First-principles data

| Formula | Symmetry | Case | Theory | Remark | Isotropic hyperfine coupling constant of ¹⁷⁷Hf [MHz] | ¹⁷⁷Hf dipolar HFC A_dip (A∥ = A_iso + 2A_dip) [MHz] |
|---|---|---|---|---|---|---|
| m-hafnium oxide | - | V_{Hf} defect, charge -1, spin 1/2, about C1 symmetry, nucleus: Hf with 7 O at 2.05 to 2.24 Å, 5.77 Å from the atom with the most spin | PBEsol on HSE06 geometries | the state is in doubt; the isotropic part lacks core polarization | 1.79 | 0.14 |
| HZO | Pc | O_{i} defect, polar orthorhombic phase, Hf and Zr in alternate (001) planes, charge +1, spin 1/2, about C1 symmetry, nucleus: Hf with 7 O at 2.04 to 2.22 Å, 2.14 Å from the atom with the most spin | PBEsol on HSE06 geometries | this charge is never the stable one; the isotropic part lacks core polarization | -1.95 | 0.72 |
| HfSiO4 | I41/amd | vacancy of Hf, charge -3, spin 1/2, about Cs symmetry, nucleus: Hf with 8 O at 2.08 to 2.30 Å, 4.23 Å from the atom with the most spin | DD-PBE0 on HSE06 geometries | this charge is never the stable one; the isotropic part lacks core polarization | -1.31 | 0.13 |